First-principles data

Compound & Space group & Functional & Maximum integrated spin magnetization within an atomic sphere [Bohr magnetons] \\
\hline
cubic TiMnBa$_2$O$_6$ & No. 225 & r2SCAN+U & 2.64 \\